{"compound": "aluminum antimonide AlSb", "system": "+4.5% biaxial strain in the (001) plane, other dimensions held", "method": "PBE", "calculated lowest direct bandgap [eV]": 0.731, "measured": "unstrained AlSb (zincblende, F-43m): smallest direct gap = 2.3 eV (0 K, at zone centre)"}
{"compound": "2H-ZnS", "system": "-3% biaxial strain in the (0001) plane", "method": "PBEsol+D3", "calculated lowest direct bandgap [eV]": 2.216, "measured": "unstrained ZnS (2H, P63mc): band gap = 3.89 eV"}
{"compound": "half-Heusler LiZnAs", "space_group": "F4̄3m, No. 216", "method": "HSE06@PBE", "calculated lowest direct bandgap [eV]": 1.554, "measured": "band gap = 1.5 eV (direct)"}
{"compound": "scandium indium nitride ScInN₂", "space_group": "P4̄m2, No. 115", "method": "rSCAN", "calculated lowest direct bandgap [eV]": 2.297}